Ir_2 on H-terminated Si(100)-(2×1), one H per dimer atom, putative global minimum, including any reaction with the surface; PBEsol (remark: the same calculation in r2SCAN+rVV10 missed its lab check; an atom lies within the surface; the lowest form lies wholly beneath the top layer; it reacts with the surface, and a lower structure may well be missing); binding energy per atom against isolated adatoms (positive if bound): 0.22 eV
2-atom Fe cluster on α-SiO$_2$(101) (cristobalite) with a surface F density of 4.9 nm⁻², best structure from the search, no reaction with the substrate; HSE06+D3(BJ)//r2SCAN+rVV10 (remark: the same calculation in r2SCAN+rVV10 missed its lab check; rests on an intact structure that is metastable against reacting with the surface; the flat form isn't level); binding energy per atom against isolated adatoms (positive if bound): 0.43 eV; energy to detach one atom as an isolated adatom: 0.86 eV; binding energy per atom against free atoms (positive if bound): 0.65 eV
a 2-atom Ti cluster on bare GaN(10-10), lowest form found, unreacted with the surface; r2SCAN+rVV10 (remark: this method missed its lab check; the intact adatom is only metastable; rests on an intact structure that is metastable against reacting with the surface); binding energy per atom against isolated adatoms (positive if bound): 0.16 eV; energy to detach one atom as an isolated adatom: 0.33 eV
a 4-atom Mn cluster on a free monolayer of MoS2, with one top S in 16 missing, lowest form found, unreacted with the surface; r2SCAN+rVV10 (remark: this method missed its lab check; each separated part has a vacancy of its own; its magnetic state differs between methods; the flat form isn't level); binding energy per atom against isolated adatoms (positive if bound): -1.09 eV; energy to split into adsorbed clusters of 2 and 2 atoms: -1.01 eV
a 2-atom Pd cluster on Rh(111), lowest form found, unreacted with the surface; r2SCAN+rVV10 (remark: this method missed its lab check; the slab's magnetism may be an artefact); binding energy per atom against isolated adatoms (positive if bound): 0.15 eV; energy to detach one atom as an isolated adatom: 0.29 eV; binding energy per atom against free atoms (positive if bound): 3.86 eV